r²SCAN+rVV10 run on hydroxylated α-cristobalite SiO2(101) (single silanols, 4.9 OH/nm²), reaction Ga-O-H* + SiCl4 → Ga-O-SiCl3* + HCl (next cycle's ligand exchange; following O-H* + GaMe3 → O-GaMe2* + CH4 and then O-GaMe2* + H2O → O-GaMe(OH)* + CH4 and then O-GaMe(OH)* + H2O → O-Ga(OH)2* + CH4; the grafted Ga is bonded to one O and one OH of the surface), 1.63 nm² cell (remark: this method missed its lab check on barriers; a lower path may exist; the saddle covers only part of the step; the starting surface has a lower form) finished: activation energy E_a measured from the adsorbed state = 0.42 eV, transition-state energy relative to the separated reactants = -0.08 eV, activation barrier for the reverse reaction, starting from the adsorbed products = 0.92 eV, overall energy barrier including desorption (largest rise from any state to a subsequent one) = 0.42 eV